Simulation summary

cubic BN (F-43m) with Si on 6.25% of the N sites (5.3×10²¹ cm⁻³), periodic array of neutral dopants, at the undoped r2SCAN lattice, site symmetry -43m, no spin-orbit coupling
functional: HSE06 on r2SCAN geometries
remark: not checked against measurements; another form is close in energy, and other methods may prefer it; its carriers are neither clearly free nor bound; the valence band edge is ill-defined
theoretical band-centre energy of the second-lowest majority-spin gap-state band, referenced to the VBM: 1.56 eV
theoretical second-lowest majority-spin in-gap impurity band bottom above the VBM: 1.22 eV
theoretical top edge of the second-lowest spin-majority impurity band in the band gap relative to the valence band maximum: 1.90 eV
electron occupancy of the next-to-lowest majority-spin impurity band in the gap: 100 %
Si site projection of the second-lowest spin-majority in-gap defect band: 24 %
weight of the second-lowest majority-spin in-gap impurity band on the atoms neighboring Si: 30 %

AlN (space group P63mc) doped with 1.3×10²¹ cm⁻³ C (2.78% of the Al sublattice), periodic array of neutral dopants, at the undoped r2SCAN lattice, site symmetry m, no spin-orbit coupling
functional: DFT (r2SCAN)
remark: not checked against measurements
theoretical band-centre energy of the second-lowest majority-spin gap-state band, referenced to the VBM: 2.65 eV
theoretical second-lowest majority-spin in-gap impurity band bottom above the VBM: 2.57 eV
theoretical top edge of the second-lowest spin-majority impurity band in the band gap relative to the valence band maximum: 2.70 eV
electron occupancy of the next-to-lowest majority-spin impurity band in the gap: 100 %
C site projection of the second-lowest spin-majority in-gap defect band: 49 %
weight of the second-lowest majority-spin in-gap impurity band on the atoms neighboring C: 25 %

rutile GeO2 (P42/mnm) with W on 2.08% of the Ge sites (7.5×10²⁰ cm⁻³), periodic array of neutral dopants, at the undoped r2SCAN lattice, site symmetry mmm, no spin-orbit coupling
functional: TASK on r2SCAN geometries
remark: not checked against measurements; another form is close in energy, and other methods may prefer it
theoretical band-centre energy of the second-lowest majority-spin gap-state band, referenced to the VBM: 3.07 eV
theoretical second-lowest majority-spin in-gap impurity band bottom above the VBM: 3.06 eV
theoretical top edge of the second-lowest spin-majority impurity band in the band gap relative to the valence band maximum: 3.07 eV
electron occupancy of the next-to-lowest majority-spin impurity band in the gap: 100 %
W site projection of the second-lowest spin-majority in-gap defect band: 70 %
weight of the second-lowest majority-spin in-gap impurity band on the atoms neighboring W: 19 %

cubic SiC (3C, F-43m) with 6.25% of the carbon atoms replaced by indium (3.0×10²¹ cm⁻³), periodic array of neutral dopants, at the undoped r2SCAN lattice, no spin-orbit coupling
functional: DFT (r2SCAN)
remark: not checked against measurements; the valence band edge is ill-defined
theoretical band-centre energy of the second-lowest majority-spin gap-state band, referenced to the VBM: 1.45 eV
theoretical second-lowest majority-spin in-gap impurity band bottom above the VBM: 1.02 eV
theoretical top edge of the second-lowest spin-majority impurity band in the band gap relative to the valence band maximum: 1.87 eV
electron occupancy of the next-to-lowest majority-spin impurity band in the gap: 83 %
In site projection of the second-lowest spin-majority in-gap defect band: 31 %
weight of the second-lowest majority-spin in-gap impurity band on the atoms neighboring In: 24 %

Nb-doped HfS2 (P3̅m1), 2.08% Nb_Hf, 3.1×10²⁰ cm⁻³, bulk layered crystal, periodic array of neutral dopants, at the undoped r2SCAN+rVV10 lattice, site symmetry 2/m, no spin-orbit coupling
functional: LAK on r2SCAN+rVV10 geometries
remark: not checked against measurements; another form is close in energy, and other methods may prefer it
theoretical band-centre energy of the second-lowest majority-spin gap-state band, referenced to the VBM: 1.42 eV
theoretical second-lowest majority-spin in-gap impurity band bottom above the VBM: 1.29 eV
theoretical top edge of the second-lowest spin-majority impurity band in the band gap relative to the valence band maximum: 1.52 eV
electron occupancy of the next-to-lowest majority-spin impurity band in the gap: 0.0 %
Nb site projection of the second-lowest spin-majority in-gap defect band: 57 %
weight of the second-lowest majority-spin in-gap impurity band on the atoms neighboring Nb: 14 %